DFT results

We ran r²SCAN on AlAs₅In₄ (Imm2, no. 44) and found that its formation energy is -0.43 eV atom⁻¹.

When PdPt3S4 (Fmmm) is calculated with TM, the formation energy is -0.34 eV atom⁻¹.

We ran HSE on Ir₄NbPt (F-43m, no. 216) and found that its formation energy is -0.01 eV atom⁻¹.

When Cu2InAlSe4 (I-4) is calculated with WC, the formation energy is -0.45 eV atom⁻¹.

We ran rSCAN on Br₃K₂Na (Immm, no. 71) (remark: doubtful: it includes the strain energy of another functional's geometry) and found that its formation energy is -1.98 eV atom⁻¹.

We ran AM05 on Mg₂Sc₂Zr (I4/mmm, no. 139) and found that its formation energy is -0.05 eV atom⁻¹.

When Br₄Rb₂Te (I4/mmm, no. 139) is calculated with DFT-LDA, the formation energy is -1.44 eV atom⁻¹.

We ran r²SCAN on BaPt₃ (R-3m, no. 166) and found that its formation energy is -0.71 eV atom⁻¹.